DFT-r2SCAN gives TaTiSi2As2 (No. 99) an interband ε2 at 0.5 eV of 20, an interband ε2 at 0.75 eV of 17, an interband ε2 at 1 eV of 18, an interband ε2 at 1.25 eV of 17, an interband ε2 at 1.5 eV of 13 and an interband ε2 at 2 eV of 17.

DFT-r2SCAN predicts that SnAu7 (No. 12) has an interband ε2 at 0.5 eV of 100, an interband ε2 at 0.75 eV of 56, an interband ε2 at 1 eV of 31, an interband ε2 at 1.25 eV of 24, an interband ε2 at 1.5 eV of 19 and an interband ε2 at 2 eV of 10.

DFT-r2SCAN gives Ni2HoP2 (No. 139) an interband ε2 at 3 eV of 12 and an interband ε2 at 5 eV of 7.6.

DFT-r2SCAN predicts that Sc2NiGe2 (P4/mbm) has an interband ε2 at 0.5 eV of 44, an interband ε2 at 0.75 eV of 28, an interband ε2 at 1 eV of 27, an interband ε2 at 1.25 eV of 20, an interband ε2 at 1.5 eV of 20 and an interband ε2 at 2 eV of 21.

DFT-r2SCAN predicts that Au3CuLa2 (No. 69) has an interband ε2 at 3 eV of 6.1 and an interband ε2 at 5 eV of 6.3.

DFT-r2SCAN predicts that Pt3Ni2La (No. 191) has an interband ε2 at 0.5 eV of 65, an interband ε2 at 0.75 eV of 60, an interband ε2 at 1 eV of 57, an interband ε2 at 1.25 eV of 44, an interband ε2 at 1.5 eV of 34 and an interband ε2 at 2 eV of 23.

DFT-r2SCAN gives AlZrSc2O (No. 123) an interband ε2 at 0.5 eV of 26, an interband ε2 at 0.75 eV of 22, an interband ε2 at 1 eV of 20, an interband ε2 at 1.25 eV of 18, an interband ε2 at 1.5 eV of 15 and an interband ε2 at 2 eV of 28.

DFT-r2SCAN predicts that Ag5SrSe4 (No. 71) has an interband ε2 at 3 eV of 3.3 and an interband ε2 at 5 eV of 7.7.

DFT-r2SCAN gives RhV2Nb (No. 40) an interband ε2 at 0.5 eV of 108, an interband ε2 at 0.75 eV of 87, an interband ε2 at 1 eV of 60, an interband ε2 at 1.25 eV of 56, an interband ε2 at 1.5 eV of 59 and an interband ε2 at 2 eV of 41.

DFT-r2SCAN predicts that DyNiGa (Pnma) has an interband ε2 at 0.5 eV of 82, an interband ε2 at 0.75 eV of 62, an interband ε2 at 1 eV of 39, an interband ε2 at 1.25 eV of 23, an interband ε2 at 1.5 eV of 20 and an interband ε2 at 2 eV of 19.

DFT-r2SCAN predicts that Sr2Ca (I4/mmm) has an interband ε2 at 0.5 eV of 52, an interband ε2 at 0.75 eV of 30, an interband ε2 at 1 eV of 22, an interband ε2 at 1.25 eV of 16, an interband ε2 at 1.5 eV of 11 and an interband ε2 at 2 eV of 4.4.

DFT-r2SCAN gives Mo9Rb2S11 (No. 167) an interband ε2 at 3 eV of 11 and an interband ε2 at 5 eV of 8.4.

DFT-r2SCAN predicts that Zn5Cu2Ni5 (No. 12) has an interband ε2 at 3 eV of 11 and an interband ε2 at 5 eV of 6.8.

DFT-r2SCAN gives Rh6CaGe3Si (No. 187) an interband ε2 at 3 eV of 14 and an interband ε2 at 5 eV of 8.2.

r2SCAN+rVV10 gives rock salt europium monotelluride an interband ε2 at 3 eV of 4.3 and an interband ε2 at 5 eV of 7.2.

DFT-r2SCAN predicts that NiY6Se5 (No. 12) has an interband ε2 at 0.5 eV of 36, an interband ε2 at 0.75 eV of 23, an interband ε2 at 1 eV of 18, an interband ε2 at 1.25 eV of 15, an interband ε2 at 1.5 eV of 11 and an interband ε2 at 2 eV of 5.3.